DFT results

Formula & Case & Theory & Remark & Lowest-formation-energy charge state with the Fermi level at the valence band edge of amorphous InGaZnO4 [e] & Stable charge state at the CBM of amorphous InGaZnO4 [e] \\
\hline
vacant O site near the boundary between non-crystalline SiO2 and non-crystalline InGaZnO4 (model 2) & 0.5 Å into the amorphous InGaZnO4 from interface 1 & TASK & one site in one model; shallow levels aren't counted; includes a wider rearrangement of the stack; a lower structure may be missing & 2 & 0.00 \\